Calculated properties

Q: What does HSE give for the point defect Cr_{Sn} in SnBaSi3O9 (P-6c2)?
A: The E(+/0) - E$_{VBM}$ is 0.46 eV, the E$_{CBM}$ - E(+/0) is 5.34 eV, the E(0/−) - E$_{VBM}$ is 2.14 eV and the E$_{CBM}$ - E(0/−) is 3.65 eV.

Q: What does r2SCAN with HSE06 band edges give for a Ge interstitial in cubic inverse perovskite Ca$_{3}$GeO (in the growth that favours it most) (remark: further charges may be stable)?
A: The formation energy at the VBM for charge state -1 is 2.64 eV and the formation energy at the VBM for charge state -2 is 2.74 eV.